Calculated properties

- Ba₃O₉PbTi₂ in #164, F dopant on an O site (F_{O}) (next to 2 Ti), 1/18 substitution: SevenNet-l3i5 (machine-learned potential) energy of substitution -1.80 eV
- MgCuSi in P31m, Sn substituting for Si (next to 6 Cu and 3 Mg), 1 in 9: PET-MAD-S 1.6 (machine-learned potential) energy of substitution 0.14 eV
- BaCu4P2 in C2/m, As substituting for P, 1 in 10: HSE (remark: doubtful: it includes the strain energy of another functional's geometry) energy of substitution 0.14 eV
- B20 nickel monosilicide in #198, Be dopant on a Ni site (Be_{Ni}), 1/16 substitution: OFR2 (remark: doubtful: it includes the strain energy of another functional's geometry) energy of substitution 2.22 eV
- CdO (cadmium monoxide) in #225, Bi dopant on a Cd site (Bi_{Cd}), 1/16 substitution: GGA-PBEsol energy of substitution 0.33 eV
- Sn4BiTe5 in I4/m, S substituting for Te (next to 1 Bi and 5 Sn), 1 in 15: GGA-PBEsol energy of substitution -0.10 eV
- As₂BaO₈Zr in #147, Ti dopant on an As site (Ti_{As}), 1/6 substitution: HSE (remark: doubtful: it includes the strain energy of another functional's geometry) energy of substitution -2.68 eV
- Mo₃V in #225, Nb dopant on a vanadium site (Nb_{V}), 1/8 substitution: TM (remark: doubtful: it includes the strain energy of another functional's geometry) energy of substitution 0.18 eV
- ordered In₀.₂₅Ga₀.₂₅Al₀.₅P in #82, Si dopant on an Al site (Si_{Al}) (site 2 of 2), 1/10 substitution: r²SCAN+rVV10 energy of substitution 2.22 eV
- CuS₈Sc₄Y in #160, P dopant on a S site (P_{S}) (next to 1 Cu and 3 Sc), 1/16 substitution: WC (remark: doubtful: it includes the strain energy of another functional's geometry) energy of substitution 2.85 eV
- Cd₃Sb₃Tl₂ in #2, Se dopant on a Sb site (Se_{Sb}) (next to 3 Cd and 1 Sb), 1/12 substitution: SCAN+rVV10 (remark: doubtful: it includes the strain energy of another functional's geometry) energy of substitution -0.31 eV
- AgZr₃ in #223, Cu dopant on an Ag site (Cu_{Ag}), 1/8 substitution: vdW-DF2 (remark: doubtful: it includes the strain energy of another functional's geometry) energy of substitution -0.01 eV
- Ta₂TiW₅ in #139, Sc dopant on a Ti site (Sc_{Ti}), 1/4 substitution: r²SCAN energy of substitution 1.34 eV
- Cd5ZnTe6 in R3, Cl substituting for Te (site 3 of 4), 1 in 12: LDA (remark: doubtful: it includes the strain energy of another functional's geometry) energy of substitution 0.22 eV
- Se₄Ti₅ in #87, Sn dopant on a Ti site (Sn_{Ti}) (7-fold site), 1/15 substitution: GGA-PBEsol energy of substitution 3.04 eV
- AlPd₂Sr in #166, La dopant on a Sr site (La_{Sr}), 1/8 substitution: PET-MAD-S 1.6 (machine-learned potential) energy of substitution -0.38 eV
- B₂GeV₅ in #69, Zn dopant on a Ge site (Zn_{Ge}), 1/4 substitution: r²SCAN energy of substitution 2.22 eV
- Nb3Te in Pm-3n, Mg substituting for Nb, 1 in 24: SevenNet-l3i5 (machine-learned potential) energy of substitution 0.83 eV
- half-Heusler LuPtSb, As dopant on a Sb site (As_{Sb}), 1/8 substitution: HSE (remark: doubtful: it includes the strain energy of another functional's geometry) energy of substitution 0.47 eV
- BaIr2Sn2 in Cmme, Rh substituting for Ir (4-fold site), 1 in 12: GGA-PBEsol energy of substitution -0.54 eV
- Ag₃AsS₄ (silver tetrathioarsenate) in #31, Nb dopant on an Ag site (Nb_{Ag}) (site 2 of 2), 1/12 substitution: GGA-PBEsol energy of substitution -1.71 eV
- K2ScRuO6 in Fm-3m, Sr substituting for K, 1 in 8: HSE (remark: doubtful: it includes the strain energy of another functional's geometry) energy of substitution -4.28 eV
- ordered Sn₀.₁₈₇₅Si₀.₃₁₂₅Ge₀.₅ in #160, As dopant on a Ge site (As_{Ge}) (site 5 of 8), 1/24 substitution: GGA-PBEsol (remark: doubtful: it relaxed to a cell whose proportions differ from the given one's by over 8%) energy of substitution 0.54 eV
- Ga6As5Sb in Pm, In substituting for Ga (site 2 of 6), 1 in 24: HSE energy of substitution 0.29 eV
- In4S3Se3 in C2, As substituting for Se (site 2 of 2), 1 in 9: SCAN+rVV10 (remark: doubtful: it includes the strain energy of another functional's geometry) energy of substitution 1.93 eV
- GeS₂Se₄Sn₂ in #12, vanadium dopant on a Sn site, 1/6 substitution: r²SCAN+D3(BJ) energy of substitution -0.55 eV
- Ba₂Li₂S₅Zr in #12, Ni dopant on a Li site (Ni_{Li}), 1/6 substitution: GGA-PBEsol energy of substitution 1.98 eV
- Al₄Fe₃ in #139, Zn dopant on a Fe site (Zn_{Fe}) (9-fold site), 1/15 substitution: r²SCAN (remark: doubtful: it includes the strain energy of another functional's geometry) energy of substitution -0.49 eV
- Ge₆Nb₂Ta in #21, Sn dopant on a Ta site (Sn_{Ta}), 1/4 substitution: optPBE-vdW (remark: doubtful: it includes the strain energy of another functional's geometry) energy of substitution 3.51 eV
- ordered Cd₀.₇₅Zn₀.₂₅O in #31, Au dopant on a Zn site (Au_{Zn}), 1/4 substitution: HSE (remark: doubtful: it includes the strain energy of another functional's geometry) energy of substitution 4.86 eV
- In3Ga5N8 in Cm, Ge substituting for In (site 2 of 3), 1 in 6: MS-PBEl (remark: doubtful: it includes the strain energy of another functional's geometry) energy of substitution 0.14 eV
- c-trihafnium tetranitride, Pd dopant on a Hf site (Pd_{Hf}), 1/12 substitution: r²SCAN energy of substitution 8.22 eV